Computed values

Crystal, Space group, Theory, Volume [Å³/atom]
rhombohedral MgZnFe2Ti2(PO4)6, "R3, no. 146", r²SCAN+U, 12.0
cubic Zr26FeP27, "Fm-3m, no. 225", GGA-PBEsol, 17.8
tetragonal Tl2Ba2Ca3Cu4O12, "I4/mmm, no. 139", r²SCAN+rVV10, 13.5
monoclinic Cu2CdSnTe3Se, "Cm, no. 8", r²SCAN, 28.8